First-principles data

| compound | symmetry | case | theory | result |
|---|---|---|---|---|
| Sc3Ir5Si2 | P4/mbm | - | r²SCAN | net magnetic moment 0.0 μB per atom |
| ordered Mg$_{0.2}$Zn$_{0.8}$Te | P3m1, No. 156 | Fe interstitial | r2SCAN+rVV10 | change of the cell's net moment with one Fe atom added 2 μB |
| N3 Ta1 Zn2 | Cmc2$_1$, No. 36 | Mg interstitial | r2SCAN, against HSE06's band edges | defect's deepest level, from the nearer band edge 0.58 eV |
| RuPS | P21/c | - | derived from a search for surface states (r2SCAN) | share of the crystal's semilocal gap that the face keeps 57 % |